solid Ga(C9H11F6N2O)(Me)2 (C9H11F6N2O has SMILES CN(C)CCN=C(C=C([O-])C(F)(F)F)C(F)(F)F), molecular crystal, space group P21/c, 4 formula units per primitive cell, hypothetical packing copied from the In analogue, an ordered model of a disordered crystal
functional: rev-vdW-DF2
remark: this method missed its lab check on differences between like compounds; this functional's sublimation energies depend on the pseudopotentials
E<sub>sub</sub> (no ZPE or thermal corrections): 106.6 kJ mol⁻¹
ΔH<sub>subl</sub> at T = 298 K: 100.5 kJ mol⁻¹
ΔE (crystal → unrelaxed gas-phase molecules): 115.2 kJ mol⁻¹
monomer relaxation energy E(optimized) − E(crystal geometry): -8.6 kJ mol⁻¹

reaction (1/2) Sn<sub>2</sub>F<sub>4</sub>(cr) → SnF<sub>2</sub>(g), molecules joined by long bonds, space group C2/c, 4 formula units per primitive cell
functional: rev-vdW-DF2
remark: this method missed its lab check on differences between like compounds; this functional's sublimation energies depend on the pseudopotentials
E<sub>sub</sub> (no ZPE or thermal corrections): 161.0 kJ mol⁻¹
ΔH<sub>subl</sub> at T = 298 K: 157.0 kJ mol⁻¹